Computed values

According to B3LYP-D4/C-PCM with no outer waters, aqueous [Al(C5H8NO4)(OH)(H2O)4]⁺ (octahedral, singlet, ligand bound by 1 carboxyl O, protonated at amine N; ligand, in any protonation state: L-glutamate) has a O-H bond length of the most positive H of 0.972 Å, a zero-point energy of 680.6 kJ/mol and a coordination number of Al of 6. At the ωB97M-V//r2SCAN+rVV10 level, the reaction Zr* + 4 F* + CH4(g) → Zr vacancy + ZrF3(CH3)(g) + HF(g) at a top Zr atom (originally bonded to 6 F) on β-phase ZrF4(100) (1.54 nm² surface cell) (remark: r2SCAN+rVV10 missed its lab check on which materials etch) shows an overall reaction energy per atom removed of 5.82 eV. At the r2SCAN+rVV10 level, the 180° domain wall on (21-30) in wurtzite AlP (an IDB* with a kink every 2½ cells, whose step moves those kinks, at -3% biaxial strain across the polar axis) (remark: not checked against measurements; small changes of the gap are unreliable) shows a calculated band gap (of a single domain, on the supercell's k-mesh) of 2.13 eV, a calculated band gap (with the walls, on the supercell's k-mesh) of 2.18 eV, a valence band edge relative to a single domain's of -0.03 eV and a conduction band edge relative to a single domain's of 0.01 eV. At the DFT-r2SCAN level, an O atom (bonded to 2 In, 1 Ga and 1 Zn; to 2 In and 1 Zn without the defect; 3.63 Å from the defect) at an O vacancy holding one H (charge -1; as H on metal; the missing O was bonded to 2 In and 1 Ga; nearest metals Ga at 1.8 Å, In at 2.2 Å, In at 2.2 Å, Ga at 3.4 Å and In at 3.5 Å) in amorphous oxide with a metal composition of In:Ga:Zn = 2:3:1 (remark: not checked against measurements; a learned potential made the glass; it may ionize in a larger cell; metals trap two of the electrons, and in HSE06 such forms are almost never as stable as charge +1; includes a lasting rearrangement of the glass; without the cell's charged background, about 0.2 eV higher per unit of positive charge; with the core hole its sign may differ) shows an initial-state O 1s binding-energy shift (relative to its element's mean in the defect-free film) of -0.09 eV and an initial-state O 1s binding-energy shift (relative to the same atom without the defect) of 0.19 eV. According to DFT-r2SCAN, phosphorus at the aluminum position in ScAl7N8 (#8) (atomically ordered alloy, substitution at the 2a Wyckoff site, 4 neighbouring N atoms, average site–N distance 1.91 Å) has a distance from the P atom to its nearest neighbour, N (charge 0) of 1.73 Å, a displacement of the P atom from the lattice site (charge 0) of 0.19 Å, a distance from the P atom to its nearest neighbour, N (charge -1) of 1.70 Å, a displacement of the P atom from the lattice site (charge -1) of 0.60 Å, a distance from the P atom to its nearest neighbour, N (charge -2) of 1.75 Å and a displacement of the P atom from the lattice site (charge -2) of 0.77 Å. According to detailed balance with unit sticking on optB88-vdW//rev-vdW-DF2, Rh(hfac)(CO)2 adsorbed on Rh(111) (hfac: hexafluoroacetylacetonate) (remark: the same calculation in rev-vdW-DF2 missed its lab check on binding energies) has a log10 of the desorption rate constant in s⁻¹ (200 °C) of -16.9, a log10 of the desorption rate constant in s⁻¹ (300 °C) of -10.5 and a log10 of the desorption rate constant in s⁻¹ (400 °C) of -6.1. According to one-shot HSE06 on r2SCAN+rVV10 orbitals and geometries, a substrate-free SnO2 film (tetragonal rutile, P42/mnm) with (001) orientation and 8 layers of cations (uncovered surfaces) (remark: not checked against measurements) has a surface energy (mean of both faces) of 2.04 J/m2 and an energy relative to the bulk rutile (P42/mnm) phase of 717.8 meV per cation. According to DFT-r2SCAN, an O atom (bonded to 1 In and 2 Ga; 2.99 Å from the defect) at interstitial H (charge -1; as a hydroxyl; nearest metals In at 2.6 Å, In at 2.8 Å, In at 2.9 Å, Ga at 3.0 Å and In at 3.1 Å) in amorphous oxide with a metal composition of In:Ga:Zn = 2:2:1 (remark: such values missed their lab check; a learned potential made the glass; the structure isn't a minimum in HSE06; metals trap two of the electrons, and in HSE06 such forms are almost never as stable as charge +1; includes a lasting rearrangement of the glass) has a quadrupole coupling C_Q of ¹⁷O of 5.43 MHz and a field-gradient asymmetry η of 0.16.